Computed values

formula; space group; case; method; remark; result
hexagonal SeTeTlY; P-6m2; (11-20) face, 8.4 Å thick; HSE06; -; calculated bandgap energy 2.20 eV
orthorhombic Mg5Rh6Te; Cmmm; -; r²SCAN; -; E_form -0.57 eV/atom
tetragonal PSnSr4; P4/mmm; (101) face, 4.4 Å thick; r²SCAN; -; calculated bandgap energy 0.00 eV
Hf3Pd2In3; P-62m; (10-10) surface, 6.4 Å film; TASK; -; calculated bandgap energy 0.00 eV
Ti3WSi8; C222; In substituting for Si (next to 9 Si, 4 Ti and 1 W), 1 in 16; HSE03+SOC; -; mean density of states in a window of roughly ±0.4 eV centred on EF 0.267 states/eV per atom
CaTi2O4; Cmcm; Na substituting for Ti, 1 in 12; PBEsol+DMFT; -; "maximum long-time d-shell magnetic moment in the paramagnetic phase 0.558 Bohr magnetons; instantaneous d-shell moment (maximum over sites) 1.389 Bohr magnetons"
Zr4FeAg; -; (110) film, about 9 Å thick, with Hf for the outermost Zr; PBEsol; -; work function 3.37 eV
monoclinic As2CsCu2Rb3; Pm; neutral vacancy on the Rb sublattice (next to 4 As, 2 Cs, 4 Cu and 5 Rb), 32 atoms/cell; HSE06; -; "calculated largest energy gap near the Fermi level 1.349 eV; calculated HOMO-LUMO gap 0.000 eV; net spin magnetic moment per cell 1 Bohr magnetons; max. atomic spin moment ms 0.130 Bohr magnetons"
hexagonal Pd6SiSn2; P-62m; (10-10) face, 12.0 Å thick; vdW-DF-cx; -; work function 4.47 eV
monoclinic Cd2Ge2PSb3; C2; -; PBEsol; -; "Voigt–Reuss–Hill shear modulus 23.31 GPa; VRH Young's modulus 60.87 GPa; highest zone-center phonon frequency of the computed cell 332.3 cm⁻¹; Poisson's ratio (Voigt–Reuss–Hill average) 0.306; polycrystalline P-wave velocity 3.868 km/s; transverse elastic wave velocity in the polycrystal 2.046 km/s"
Br6Cu2Sn; -; neutral Cu antisite on the Sn site in a sheet, 36 atoms/cell; r2SCAN+D3(BJ); -; "net spin magnetic moment per cell 1.001 Bohr magnetons; max. atomic spin moment ms 0.523 Bohr magnetons"
orthorhombic Ir5Nb2V; Amm2; -; optB88-vdW; doubtful: it includes the strain energy of another functional's geometry; energy of mixing ΔE_mix (reference states: V3Ir5 and Nb3Ir5, both in space group Amm2) -23.22 meV atom⁻¹